crystal  theory  result
Er(0001)/Tm(0001) stack  r²SCAN+rVV10  work of separation 2.75 J/m²; shortest distance across 3.44 Å; contact potential -0.0121 eV
I-42m Cu2ZnGeSe4(101) on I-42d CuGaSe2(101)  r²SCAN+rVV10  work of separation 1.35 J/m²; shortest distance across 2.38 Å; interface dipole 0.400 eV